Compound & Space group & Case & experiment & Method & Computed band-gap energy [eV] \\
\hline
argutite (germanium oxide) & - & -4.5% strain applied along the [001] axis & unstrained GeO2 (rutile, P42/mnm): band gap 4.68 eV & GW (G₀W₀@PBE) & 4.02 \\
Li2CSe3 & C2/m & - & - & DFT (PBE) & 0.21 \\